Calculated properties

| crystal | space group | functional | m*_DOS (electrons) [m0] | NC (300 K) [per cm³] | energy of the next same-spin conduction band above the lowest conduction band [eV] | energy distance to the bottom of the conduction band of opposite spin [eV] | density of states effective mass of holes [m0] | effective density of states in the valence band at 300 K [per cm³] |
|---|---|---|---|---|---|---|---|---|
| Rb3NpCl7 | Cm, no. 8 | r2SCAN+rVV10 | 12 | 1.1e+21 | 0.02 | 0.77 | 14 | 1.3e+21 |